Calculated properties

Within r2SCAN, the (0001) surface of Mg2AlB5 (space group R-3m) is found to have a surface energy of 1.22 J/m^2.
a Ca$_4$Fe$_{14}$O$_{25}$(0001) slab (space group R32) was studied in r2SCAN+U (remark: may be polar), where its surface energy equals 1.34 J/m^2.